{"formula": "V_Ge near the interface of Si0.75Ge0.25 grown pseudomorphically on Si(001)", "case": "depth in Si0.75Ge0.25 = 3.4 Å relative to interface 1, first-shell neighbours 2×Ge, 2×Si", "xc": "DFT-HSE06", "remark": "one site in one model; includes a wider rearrangement of the stack; this method missed its lab check", "-1/-2 trap level above the silicon valence band edge [eV]": 0.92, "EC − Et (-1/-2, Si) [eV]": 0.21}
{"formula": "gas-phase reaction Ni(MeCp)2 + H2O → Ni(MeCp)(OH) + MeCpH", "xc": "ωB97M(2)//PBE0-D3(BJ)", "remark": "not checked against measurements; far from the other functionals; the barrier from the reactants' complex may be much higher", "enthalpy of activation at 298 K (one step, relative to separated reactants) [kJ mol⁻¹]": 133.7}
{"formula": "rutile TiO2 codoped with 1 Lu_Ti and 1 Ta_Ti per 8 f.u.", "case": "energetically preferred among the configurations studied, no residual stress, space group No. 8 (Cm), a ≤ b (ideal rutile host axes), monodomain at 0 K with strain held fixed", "xc": "DFT (LDA)", "remark": "the same calculation in r2SCAN+rVV10 missed its lab check; functionals disagree over twofold along one direction; the cell is polar, so this may be a frozen ferroelectric's response; undoped rutile TiO2 comes out much too soft", "smallest principal value of the zero-frequency dielectric tensor": 103, "intermediate principal component of the diagonalized static dielectric tensor": 110, "static relative permittivity εr (maximum principal value)": 185}
{"formula": "(0001) face of ruthenium with one bromine atom incorporated substitutionally in its first atomic layer", "case": "Br displaced from the lattice site after relaxation", "xc": "BEEF-vdW on rescaled rev-vdW-DF2 geometries", "remark": "the same calculation in rev-vdW-DF2 missed its lab check on pure metals", "reaction energy for substituting Br for Ru, consuming HBr(g) and yielding ½ H2(g) and Ru(s) [eV]": -0.50, "E_seg (vs. equivalent site 4.2 Å deep, negative when this site is preferred) [eV]": -4.82}
{"formula": "gas-phase oxidative addition Ir(hfac)(CO) + H2 → IrH2(hfac)(CO)", "case": "hfac: hexafluoroacetylacetonate", "xc": "PBE0-D3(BJ)//ωB97X-D3(BJ)", "remark": "the same calculation in ωB97M-V missed its lab check on transition metals' reaction enthalpies", "heat of reaction ΔH at 298 K [kJ mol⁻¹]": -199.2}
{"formula": "a bilayer of MoSSe (S-Mo-Se from the bottom) on MoSe2 in AbA BcB stacking", "case": "sites lettered from the bottom, anions in capitals, strained to a common lattice", "xc": "r2SCAN+rVV10", "remark": "not checked against measurements", "valence band edge Ev at the zone centre relative to the vacuum above the top surface [eV]": -4.837, "share of the VBM partial charge density in layer 1 from the bottom [%]": 54, "share of the VBM partial charge density in layer 2 from the bottom [%]": 46, "conduction band edge at K with respect to the vacuum level above the slab [eV]": -3.995, "share of the CBM partial charge density in layer 1 from the bottom [%]": 0.00, "share of the CBM partial charge density in layer 2 from the bottom [%]": 100}
{"formula": "stepped 4H-SiC(0001) surface with bilayer steps, H-terminated except at the reaction site", "case": "reaction SiCl4(g) → SiCl3* + Cl* (dissociative adsorption; SiCl3 goes to the Si atom and Cl to the C atom) at an atom of a step's edge and a top atom bonded to it (bare C and bare Si), periodic surface cell, 2.62 nm²", "xc": "rev-vdW-DF2//r2SCAN+rVV10", "remark": "not checked against measurements", "pre-reaction adsorption energy, negative when bound [eV]": -0.49, "reaction energy relative to the separated reactants [eV]": -0.93}
{"formula": "wurtzite AlN with Si on 6.25% of the cation sites and compensating vacancies on 2.08% of the cation sites", "case": "(0001) film at +1% biaxial strain, one quasi-random Al44Si3N48 cell", "xc": "r2SCAN+rVV10", "remark": "not checked against measurements", "lattice constant a [Å]": 3.126, "unit-cell edge c [Å]": 4.937}
{"formula": "β-silicon nitride", "case": "Mg replacing Si next to O replacing N, charge 0, spin 1/2, on the N site with 3 Si at a mean 1.74 Å, about C1 symmetry, nucleus: Si with 4 N at 1.72 to 1.74 Å, 1.74 Å from the atom with the most spin, the lower in isotropic coupling's size of 2 such", "xc": "DFT-HSE06", "remark": "the isotropic part lacks core polarization", "²⁹Si A-tensor principal component of least magnitude [MHz]": 26.9, "²⁹Si hyperfine parameter A2 (principal values ordered by magnitude) [MHz]": 27.1, "largest-magnitude principal value of the ²⁹Si hyperfine tensor [MHz]": 28.1}
{"formula": "α-quartz SiO2", "sg": "P3221", "case": "C on O's site next to C on O's site, charge -1, spin 1/2, about C1 symmetry, nucleus: C with 1 C at 1.48 Å and 2 Si at 1.80 to 1.82 Å, part of the defect, 1.48 Å from the atom with the most spin", "xc": "DD-PBE0 on HSE06 geometries", "¹³C Fermi contact term a [MHz]": 32.3, "dipolar part of the ¹³C hyperfine interaction, (A∥ − A_iso)/2 [MHz]": 33.6, "net spin within the atom's Voronoi cell [electrons]": 0.375}
{"formula": "Si0.5Ge0.5(100)-(2×1), with one H on each dimer atom, then modified (H replaced by F: 1.6 per nm²)", "case": "recoil ejection of F from the surface, kick along the outward normal to the F atom, which has 1 F-Si bond to the surface and is outermost, 1.22 nm² cell at 0 K, one trajectory after a recoil of 6.783 eV", "xc": "r2SCAN molecular dynamics", "E⊥(F) at t = 6.78 fs [eV]": 5.19, "E⊥(F) at t = 14.9 fs [eV]": 3.37, "E⊥(F) at t = 23.9 fs [eV]": 2.18, "E⊥(F) at t = 35.9 fs [eV]": 1.41, "E⊥(F) at t = 49.4 fs [eV]": 1.06, "E⊥(F) at t = 65.9 fs [eV]": 0.86}
{"formula": "boundary diffusion of O in fcc Rh along the Σ11 (113)[1-10] symmetric tilt boundary", "xc": "RPBE", "remark": "the same calculation in r2SCAN missed its lab check", "relative energy of substitutional O, referenced to the most stable O state there [eV]": 0.34, "energy of the O interstitial relative to the lowest-energy O configuration there [eV]": 0.00}
{"formula": "freestanding (100)-oriented ZrO2 thin film 4 cation layers thick, cut from the ferroelectric orthorhombic Pca2_1 phase", "case": "polar c axis, coverage of 2 H2O per 26 Å² on each face", "xc": "r2SCAN+rVV10", "remark": "not checked against measurements", "average bond length d_avg between surface H2O and its 1 coordinating cation [Å]": 2.35, "average Bader charge per surface H2O with 1 cation neighbor [e]": 0.01}
{"formula": "the gas-phase dissociative ionization e⁻ + ZnH(CF3) → Zn(CF3) + H⁺ + 2 e⁻", "xc": "r2SCAN-D4//ωB97X-D3(BJ)", "remark": "not checked against measurements", "minimum energy thermochemically required for the reaction at 0 K [eV]": 16.85}
{"formula": "bare TiN(100) slab", "case": "reaction C2H3O2* → C2H3O* + O* at a full inhibitor layer of acetic acid (bound by AcOH → C2H3O2* + ½ H2; 5.6 per nm²), simulation cell cross-section 1.78 nm²", "xc": "transition-state theory on rev-vdW-DF2//r2SCAN+rVV10", "remark": "r2SCAN+rVV10 missed its lab check on layers' densities and losses", "log10 of the first-order rate constant of the forward reaction in s⁻¹ at 250 °C": -8.6}
{"formula": "dissociative ionization of gaseous AlCl2(OH2) by electron impact to give AlCl2 + H2O⁺ + 2 e⁻", "xc": "B2GP-PLYP-D3(BJ)//ωB97X-D3(BJ)", "remark": "not checked against measurements", "minimum energy thermochemically required for the reaction at 0 K [eV]": 13.26}
{"formula": "amorphous In-Ga-Zn oxide (In:Ga:Zn = 3:1:1)", "case": "H that isn't a hydroxyl's at an O vacancy holding one H (charge 0; with one electron trapped on metals)", "xc": "DFT-r2SCAN", "remark": "not checked against measurements; a learned potential made the glass; such forms are almost never the stable ones; most sites may ionize in a larger cell", "⟨a_iso(¹H)⟩ over 5 sites [MHz]": 81, "lowest ¹H A_iso among 5 sites [MHz]": 35, "maximum isotropic ¹H hyperfine coupling constant over 5 sites [MHz]": 124, "SD (1σ) of ¹H a_iso over 5 sites [MHz]": 37}
{"formula": "monoclinic HfO2 of space group P21/c doped with Sc at a 6.25% cation-site fraction and F at a 3.12% anion-site fraction", "case": "fully relaxed, single Hf30Sc2O62F2 SQS", "xc": "r2SCAN+rVV10", "mean Sc charge state from Bader partitioning, positive for electron loss [e]": 2.14, "mean Hf charge state from Bader partitioning, positive for electron loss [e]": 2.72, "mean O charge state from Bader partitioning, positive for electron loss [e]": -1.36, "mean F charge state from Bader partitioning, positive for electron loss [e]": -0.80}
{"formula": "Sb_W defect 2.2 Å below the W(110) surface", "xc": "rev-vdW-DF2", "signed vertical distance of Sb above the clean slab's top atoms [Å]": -2.14, "off-site displacement of Sb [Å]": 0.02, "distance from the antimony atom to its nearest tungsten neighbor [Å]": 2.78, "Bader charge of the antimony atom [e]": -0.16, "max. host atom displacement [Å]": 0.13}
{"formula": "diamond-cubic germanium", "sg": "Fd-3m", "case": "substitutional As next to F in an interstitial position, at the measured lattice, charge 0, atom: As with 4 Ge at 2.48 to 2.67 Å, part of the defect", "xc": "r2SCAN ΔSCF", "remark": "such values missed their lab check; one k-point can split like atoms by about 0.3 eV", "As 3d core-level shift with respect to As_Ge in the +1 charge state [eV]": -0.55, "As 3d initial-state CLS vs. As_Ge (q = +1) [eV]": -0.56, "final-state contribution to the As 3d core-level shift relative to As on the Ge site in charge state +1 [eV]": 0.01}
{"formula": "wurtzite gallium(III) nitride", "case": "Be replacing Ga next to O replacing N, charge 0, C3v symmetry, atom: the defect's O, with 3 Ga and 1 Be as neighbours", "xc": "DFT-r2SCAN", "highest local vibrational mode (LVM) frequency with only this atom allowed to move [1/cm]": 506, "ν̃_E (intermediate-stiffness axis, all other atoms fixed) [1/cm]": 505, "lowest principal Einstein frequency of the atom with the rest of the lattice held fixed [1/cm]": 328}
{"formula": "the aqueous cleavage of the Si-O bond of SiF3-OAs(OH)2 (a cluster model of arsenic-doped oxide) by water", "case": "3 further explicit waters, in pure water, associative path", "xc": "PBE0-D3(BJ)/SMD//B3LYP-D4", "remark": "this method missed its lab check; in ωB97M-V/SMD it lies below a neighboring minimum, so is no barrier from that side", "ΔG‡(TS2, H transfer) measured from the separated reactants at 25 °C [kJ mol⁻¹]": 7.9, "G(TS3, H transfer) − G(isolated reactants) at 25 °C [kJ mol⁻¹]": 15.7}
{"formula": "low-density a-InGaZnO4 (ρ = 5.24 g/cm³)", "case": "Ga atom (neighbours O at 1.88, 1.90 and 1.92 Å; H at 1.58 Å; nearest metal In at 3.05 Å; 1.58 Å from the defect) at an O vacancy holding one H (charge +1; as H on metal; the missing O was bonded to 2 Ga and 1 Zn; nearest metals Ga at 1.8 Å, Ga at 2.1 Å, Zn at 2.7 Å, In at 3.6 Å and In at 3.9 Å)", "xc": "DFT-r2SCAN", "remark": "not checked against measurements; a learned potential made the glass; without the cell's charged background, about 0.2 eV higher per unit of positive charge; with the core hole its sign may differ", "ΔEB(Ga 1s, initial state) with respect to the pristine-film Ga average [eV]": 0.81, "initial-state chemical shift of the Ga 1s XPS binding energy from the same atom's defect-free value [eV]": 0.35}
{"formula": "amorphous phase of In-Ga-Zn-O with 3:1:2 cation stoichiometry", "case": "O atom (bonded to 1 In, 1 Ga and 1 Zn at 1.83 to 2.30 Å), quenched sample no. 6, free of defects", "xc": "HSE06 on r2SCAN geometries", "remark": "such values missed their lab check; a learned potential made the glass", "¹⁷O NMR quadrupolar coupling parameter C_Q [MHz]": 2.83}